{"formula": "Cu3 Na1 Te4 Ti1", "sg": "P-43m, No. 215", "xc": "r2SCAN+rVV10 shifted to the HSE06 gap", "α_dir(589 nm) [per μm]": 0.00, "η_max of an ideal 0.5 μm thick solar cell (direct transitions only) [%]": 13.6}
{"formula": "half-Heusler HfNiSn", "xc": "r2SCAN shifted to the HSE06 gap", "α_dir(589 nm) [per μm]": 52, "η_max of an ideal 0.5 μm thick solar cell (direct transitions only) [%]": 5.0}
{"formula": "Ba2 O6 U1 V1", "sg": "R-3m, No. 166", "xc": "r2SCAN+U shifted to the HSE06 gap", "α_dir(589 nm) [per μm]": 0.00, "η_max of an ideal 0.5 μm thick solar cell (direct transitions only) [%]": 5.0}
{"formula": "half-Heusler HfPtSn", "xc": "r2SCAN shifted to the HSE06 gap", "α_dir(589 nm) [per μm]": 0.00, "η_max of an ideal 0.5 μm thick solar cell (direct transitions only) [%]": 5.4}
{"formula": "Ag3 Hf1 Rb1 S4", "sg": "P-43m, No. 215", "xc": "r2SCAN+rVV10 shifted to the HSE06 gap", "α_dir(589 nm) [per μm]": 0.00, "η_max of an ideal 0.5 μm thick solar cell (direct transitions only) [%]": 2.1}
{"formula": "Cd1 Eu1 H6 Ru1", "sg": "F-43m, No. 216", "xc": "r2SCAN shifted to the HSE06 gap", "α_dir(589 nm) [per μm]": 12, "η_max of an ideal 0.5 μm thick solar cell (direct transitions only) [%]": 27.3}
{"formula": "Hf3Ni3Sb4", "sg": "I-43d", "xc": "r2SCAN shifted to the HSE06 gap", "α_dir(589 nm) [per μm]": 51, "η_max of an ideal 0.5 μm thick solar cell (direct transitions only) [%]": 21.1}
{"formula": "NbFeSb", "sg": "F-43m", "xc": "r2SCAN shifted to the HSE06 gap", "α_dir(589 nm) [per μm]": 0.00, "η_max of an ideal 0.5 μm thick solar cell (direct transitions only) [%]": 9.7}
{"formula": "Ca6 F1 N1 Pb2", "sg": "Fm-3m, No. 225", "xc": "r2SCAN shifted to the HSE06 gap", "α_dir(589 nm) [per μm]": 31, "η_max of an ideal 0.5 μm thick solar cell (direct transitions only) [%]": 20.6}
{"formula": "Br3 Cs1 Yb1", "sg": "Pm-3m, No. 221", "xc": "r2SCAN shifted to the HSE06 gap+SOC", "α_dir(589 nm) [per μm]": 0.00, "η_max of an ideal 0.5 μm thick solar cell (direct transitions only) [%]": 9.7}
{"formula": "Sr2YRuO6", "sg": "Fm-3m", "xc": "r2SCAN shifted to the HSE06 gap", "α_dir(589 nm) [per μm]": 0.00, "η_max of an ideal 0.5 μm thick solar cell (direct transitions only) [%]": 5.0}
{"formula": "Sr2AuBi", "sg": "Fm-3m", "xc": "r2SCAN shifted to the HSE06 gap+SOC", "α_dir(589 nm) [per μm]": 65, "η_max of an ideal 0.5 μm thick solar cell (direct transitions only) [%]": 6.0}